Calculated properties

compound	symmetry	case	method	out-of-plane strain ε$_{⊥}$ for the (0001) orientation [%]
alpha-nickel(II) sulfide	-	ε$_{biax}$ = +3.6% in the (0001) plane	DFT (PBE)	-2.878
wurtzite lithium chloride	-	ε$_{biax}$ = -1.6% in the (0001) plane	DFT (PBEsol)	1.725
Ni4GeSi3	R3	-0.5% biaxial strain in the (0001) plane	DFT (PBE)	0.558
CrNbCSi	R3m	+2% biaxial strain in the (0001) plane	DFT (PBEsol)	-1.790
GaCrO$_{3}$	R32, no. 155	ε$_{biax}$ = +0.75% in the (0001) plane	DFT (PBEsol)	-0.759
ordered AlP$_{0.5}$As$_{0.5}$	R3m, no. 160	ε$_{biax}$ = +3% in the (0001) plane	DFT (PBEsol)	-1.559
Ti2S3Te	P3m1	-1% biaxial strain in the (0001) plane	PBE+D3(BJ)	0.390
γ-gallium selenide	R3m, no. 160	ε$_{biax}$ = +1.6% in the (0001) plane	PBE+D3(BJ)	-1.097
Zn$_{2}$Sc$_{2}$CP$_{2}$	P$\bar{6}$m2, no. 187	ε$_{biax}$ = -1.2% in the (0001) plane	DFT (PBE)	0.346
CePbAl2O6	R32	-3.6% biaxial strain in the (0001) plane	DFT (PBE)	2.024
MoZrHfN$_{3}$	P3m1, no. 156	ε$_{biax}$ = +1.2% in the (0001) plane	DFT (LDA)	-0.912
W$_{2}$NbTa$_{2}$C$_{5}$	R$\bar{3}$m, no. 166	ε$_{biax}$ = -1.5% in the (0001) plane	DFT (PBEsol)	1.196
Ti2TaC2Si	P63mc	+2.25% biaxial strain in the (0001) plane	DFT (PBE)	-1.885
GaPdLiF$_{6}$	P$\bar{3}$1c, no. 163	ε$_{biax}$ = -1% in the (0001) plane	DFT (r2SCAN)	1.312
Sb$_{2}$STe$_{2}$	R3m, no. 160	ε$_{biax}$ = +0.75% in the (0001) plane	PBE+D3(BJ)	-0.849
ruthenium	-	ε$_{biax}$ = +0.5% in the (0001) plane	DFT (PBEsol)	-0.286